Computed values

formula  space group  case  method  cleavage energy E$_{cl}$ [J/m^2]
BiAlS3  P3m1  sheet, 3 layers  MACE-MPA-0+D3(BJ) (machine-learned potential)  0.30
1T-SnSSe  -  isolated sheet, 2 layers  PBE+D3(BJ)  0.36
rhombohedral GeBi$_{2}$Te$_{4}$  R$\bar{3}$m, #166  isolated sheet, 2 layers  r2SCAN+rVV10  0.30
rhombohedral NiBr$_{2}$  R$\bar{3}$m, #166  isolated sheet, 1 layer  PBE+D3(BJ)  0.25
monoclinic Ge$_{2}$SeTe  P2$_{1}$/m, #11  isolated sheet, 1 layer  rev-vdW-DF2  0.42
H2ZnO2  P-3m1  sheet, 2 layers  r2SCAN+D3(BJ)  0.66
ε-InSe  P-6m2  sheet, 2 layers  DFT-LDA  0.16
rhombohedral graphite (C)  R-3m  sheet, 3 layers  DFT-LDA  0.13